DFT results

Task: estimate the scalar-relativistic r2SCAN result for the tellurium–osmium neutral-atom pair in isolation (lowest electronic state found, relative to the separated-atom limit) (remark: not checked against measurements).
Answer: potential energy of interaction with the atoms 0.4 Å apart 8516.8 eV, potential energy of interaction with the atoms 0.45 Å apart 5911.3 eV, potential energy of interaction with the atoms 0.5 Å apart 4242.8 eV, potential energy of interaction with the atoms 0.6 Å apart 2344.4 eV, potential energy of interaction with the atoms 0.7 Å apart 1347.9 eV and potential energy of interaction with the atoms 0.8 Å apart 797.7 eV